α-cristobalite SiO2(101) with 4.9 × 10¹⁴ F atoms per cm², ligand transfer F* + SiHCl(CH3)2 → Cl* + SiHF(CH3)2, which hands Cl to a top Si atom (originally bonded to 3 O and 1 F), 1.63 nm² supercell | HSE06-D3(BJ)//r2SCAN+rVV10 (remark: not checked against measurements) | adsorption energy before reaction (negative if bound): -0.45 eV | reaction energy (from the separated reactants to the separated products): 0.12 eV | reaction energy (from the separated reactants to the adsorbed products, before desorption): -0.19 eV | desorption energy of the gaseous product: 0.30 eV
amorphous InGaZnO4 at zero adsorbate coverage, etch step HF(g) → F (on 1 Ga) + H (on 1 O) (HF splitting its H-F bond, starting over Ga and O), 1.16 nm² supercell | RPBE//r2SCAN+rVV10 (remark: not checked against measurements; one patch of a glass that a learned potential made) | adsorption energy before reaction (negative if bound): -0.14 eV | reaction energy (from the separated reactants to the product): -1.13 eV
Cl-terminated m-HfO2(-111) (9.2 Cl nm⁻²), ligand transfer Cl* + Hhfac → hfac* + HCl, which hands hfac to a top Hf atom (originally bonded to 4 O and 3 Cl), 1.31 nm² supercell | ωB97M-V//r2SCAN+rVV10 (remark: not checked against measurements; includes the strain of a crowded layer) | adsorption energy before reaction (negative if bound): -0.59 eV
hydroxylated monoclinic ZrO2(-111), with 2.3 terminal OH, 2.3 bridging OH and 2.3 H2O per nm², reaction O-H* + GaMe3 → O-GaMe2* + CH4 (first ligand exchange), 1.33 nm² supercell | ωB97M-V//r2SCAN+rVV10 (remark: not checked against measurements; other bonds change too) | adsorption energy before reaction (negative if bound): -1.10 eV
amorphous AlF3, ligand transfer F* + HCl → Cl* + HF, which hands Cl to a top Al atom (originally bonded to 5 F), 1.39 nm² supercell | r2SCAN+rVV10 (remark: not checked against measurements; one site of one small amorphous model) | adsorption energy before reaction (negative if bound): -0.84 eV | reaction energy (from the separated reactants to the separated products): 0.33 eV | reaction energy (from the separated reactants to the adsorbed products, before desorption): 0.05 eV | desorption energy of the gaseous product: 0.28 eV
H/Si(111), reaction GaCl3(g) + H* → GaCl2* + HCl(g) (exchange with a surface group; the two bonds swap partners) at a surface Si atom, 1.15 nm² supercell | HSE06-D3(BJ)//r2SCAN+rVV10 (remark: not checked against measurements) | adsorption energy before reaction (negative if bound): -0.73 eV | reaction energy (from the separated reactants to the separated products): 0.00 eV | reaction energy (from the separated reactants to the adsorbed products, before desorption): -0.34 eV | desorption energy of the gaseous product: 0.34 eV
H-covered Ge(001)-2×1, reaction Si2H6(g) + H* → SiH3* + SiH4(g) (exchange with a surface group; the two bonds swap partners) at a surface Ge atom, 2.56 nm² cell | RPBE//r2SCAN+rVV10 (remark: not checked against measurements) | adsorption energy before reaction (negative if bound): 0.37 eV | reaction energy (from the separated reactants to the separated products): -0.24 eV | reaction energy (from the separated reactants to the adsorbed products, before desorption): -0.03 eV | desorption energy of the gaseous product: -0.21 eV
HfF4(100), ligand transfer F* + Hacac → acac* + HF, which hands acac to a top Hf atom (originally bonded to 6 F), 1.52 nm² supercell | RPBE//r2SCAN+rVV10 (remark: not checked against measurements) | adsorption energy before reaction (negative if bound): -0.38 eV | reaction energy (from the separated reactants to the separated products): -0.05 eV | reaction energy (from the separated reactants to the adsorbed products, before desorption): 0.11 eV | desorption energy of the gaseous product: -0.16 eV | reaction energy (from the separated reactants to the separated products, in the surface's lowest form found): -0.09 eV
β-Si3N4(0001) slab capped with 6.0 NH2/nm² and 6.0 NH/nm², etch step (*N)2(*NH)SiF + HF(g) → (*N)2SiF2···*NH2 (HF adding across the Si-N back bond (to *NH); biaxially strained by -4%), cell area 1.38 nm² | HSE06-D3(BJ)//r2SCAN+rVV10 with a CCSD(T) cluster correction (remark: not checked against measurements) | adsorption energy before reaction (negative if bound): -0.43 eV | reaction energy (from the separated reactants to the product): 0.39 eV
otherwise H-covered Si(001)-2×1, reaction SiH2Cl2(g) → SiH2Cl* + Cl* (dissociative adsorption; SiH2Cl goes to the Sn atom and Cl to the Si atom) at the two atoms of one dimer (bare Si and bare Sn), 2.36 nm² cell | rev-vdW-DF2//r2SCAN+rVV10 (remark: not checked against measurements) | adsorption energy before reaction (negative if bound): -0.41 eV | reaction energy (from the separated reactants to the product): -1.58 eV
fluorine-passivated β-Ga2O3(010) with 11.6 fluorine atoms per nm², ligand transfer F* + TiCl4 → Cl* + TiFCl3, which hands Cl to a top Ga atom (originally bonded to 3 F and 2 O; already with 1 Cl in place of as many F), 1.37 nm² supercell | r2SCAN+rVV10 (remark: not checked against measurements; the surface is metastable, as it has a lower form) | adsorption energy before reaction (negative if bound): -1.26 eV | reaction energy (from the separated reactants to the adsorbed products, before desorption): -1.42 eV
otherwise H-covered (0001) surface of 4H-SiC, reaction N2(g) → N2* (addition to dangling bonds; one N atom bonds to each site) at two neighbouring top atoms (bare Si and bare Si), 0.98 nm² supercell | HSE06-D3(BJ)//r2SCAN+rVV10 (remark: not checked against measurements; its electronic state is in doubt) | adsorption energy before reaction (negative if bound): -0.11 eV | reaction energy (from the separated reactants to the product): -0.72 eV
(100)-(2×1) Si0.5Ge0.5 with one F on each dimer atom, etch step (*Ge)SiF3 + HF(g) → *GeH + SiF4(g) (HF breaking the last Si-Ge back bond; once the site has reacted with 2 F2), one Si at the site coordinated before the step to F at 1.56, 1.59 and 1.59 Å and Ge at 2.36 Å, 1.22 nm² simulation cell | HSE06-D3(BJ)//r2SCAN+rVV10 (remark: not checked against measurements; one random arrangement of the alloy) | adsorption energy before reaction (negative if bound): -0.37 eV
adsorbate-free Ge(001)-(2×1), reaction BH3(g) → BH2* + H* (dissociative adsorption; BH2 goes to the Ge atom and H to the Sn atom) at neighbouring atoms of two dimers in one row (bare Ge and bare Sn), 2.56 nm² supercell | RPBE//r2SCAN+rVV10 (remark: not checked against measurements) | adsorption energy before reaction (negative if bound): -0.88 eV | reaction energy (from the separated reactants to the product): -0.11 eV | reaction energy (from the separated reactants to the product, at the best site found): -0.68 eV
fluorinated α-Al2O3 (0001) surface with an F coverage of 15.3 nm⁻², ligand transfer F* + BCl3 → Cl* + BFCl2, which hands Cl to a top Al atom (originally bonded to 3 O and 3 F; already with 1 Cl in place of as many F), 1.37 nm² supercell | RPBE//r2SCAN+rVV10 (remark: not checked against measurements) | adsorption energy before reaction (negative if bound): 0.20 eV | reaction energy (from the separated reactants to the separated products, in the surface's lowest form found): 0.96 eV
clean tungsten (110) surface, reaction H2 → H* + H* (dissociative adsorption), 1.13 nm² supercell | RPBE//r2SCAN+rVV10 (remark: not checked against measurements) | adsorption energy before reaction (negative if bound): -0.23 eV | reaction energy (from the separated reactants to the product): -1.22 eV